gaseous B(iPr)3⁺, doublet, cation of: triisopropylborane | ωB97X-D3(BJ) | length of the shortest bond between central B and ligand C 1.539 angstrom | maximum centre-to-ligand B–C distance 1.832 angstrom | smallest carbon–boron–carbon angle 110 deg | largest C–B–C bond angle 136 deg